With r2SCAN meta-GGA, we obtain for orthorhombic Fe8Sn2B3 in No. 59 a nearest neighbours (B–B) of 1.78 Å, a nearest neighbours (Fe–B) of 2.10 Å and a nearest neighbours (Fe–Sn) of 2.70 Å.

Calculations on tetragonal Mn4Ni15Ge in No. 123 with r2SCAN meta-GGA yield a nearest neighbours (Ni–Ge) of 2.49 Å, a nearest neighbours (Ni–Ni) of 2.49 Å and a nearest neighbours (Mn–Ni) of 2.50 Å.

Calculations on hexagonal Zr2CoP2 in No. 194 with r2SCAN meta-GGA yield a nearest neighbours (Co–P) of 2.21 Å and a nearest neighbours (Zr–P) of 2.63 Å.

Calculations on orthorhombic SrNiAl4 in No. 63 with r2SCAN meta-GGA yield a nearest neighbours (Ni–Al) of 2.31 Å, a nearest neighbours (Al–Al) of 2.60 Å and a nearest neighbours (Sr–Al) of 3.16 Å.

Calculations on Ba3Ga2 in Cmmm with r2SCAN meta-GGA yield a nearest neighbours (Ga–Ga) of 2.61 Å and a nearest neighbours (Ba–Ga) of 3.50 Å.

Calculations on monoclinic Pb2ZnNpO6 in No. 14 with r2SCAN+U yield a nearest neighbours (Np–O) of 2.03 Å, a nearest neighbours (Zn–O) of 2.10 Å and a nearest neighbours (Pb–O) of 2.47 Å.

With r2SCAN+U+rVV10, we obtain for tetragonal K3MnCl7 in No. 127 a nearest neighbours (Mn–Cl) of 2.27 Å and a nearest neighbours (K–Cl) of 3.21 Å.

With r2SCAN+rVV10, we obtain for monoclinic KBBr3 in No. 14 a nearest neighbours (B–B) of 1.70 Å, a nearest neighbours (B–Br) of 2.06 Å and a nearest neighbours (K–Br) of 3.32 Å.

With r2SCAN+rVV10, we obtain for Rb2AcNpSe4 in P2/m a nearest neighbours (Np–Se) of 2.98 Å, a nearest neighbours (Ac–Se) of 3.10 Å and a nearest neighbours (Rb–Se) of 3.42 Å.

With r2SCAN+rVV10, we obtain for tetragonal InSb3 in No. 129 a nearest neighbours (Sb–Sb) of 2.83 Å and a nearest neighbours (In–Sb) of 2.93 Å.

Calculations on rhombohedral SrAgTeI in No. 166 with r2SCAN+rVV10 yield a nearest neighbours (Ag–Te) of 2.87 Å and a nearest neighbours (Sr–I) of 3.27 Å.

Calculations on monoclinic BaPuO2(TeO3)2 in No. 12 with r2SCAN+rVV10 yield a nearest neighbours (Pu–O) of 1.79 Å, a nearest neighbours (Te–O) of 1.84 Å and a nearest neighbours (Ba–O) of 2.60 Å.